Computed values

## Ti$_3$Al (space group I4/mmm, no. 139), zinc at the aluminum position ($\mathrm{Zn_{Al}}$), 1/9 substitution
PBEsol results
density of electronic states g(E) within roughly 0.4 eV on either side of the Fermi level: 1.069 states/eV per atom

## Au3AgSn2 (space group Cmcm)
r²SCAN+SOC results
density of electronic states g(E) within roughly 0.4 eV on either side of the Fermi level: 0.363 states/eV per atom

## SrRuAgP (space group P4/nmm, no. 129), neutral vacant strontium site ($\mathrm{Va_{Sr}}$), 32-atom simulation cell
r²SCAN results
density of electronic states g(E) within roughly 0.4 eV on either side of the Fermi level: 0.359 states/eV per atom

## Nb$_3$Ir (space group Pm$\bar{3}$n, no. 223), palladium at the niobium position ($\mathrm{Pd_{Nb}}$), 1/24 substitution
HSE06 results
density of electronic states g(E) within roughly 0.4 eV on either side of the Fermi level: 0.506 states/eV per atom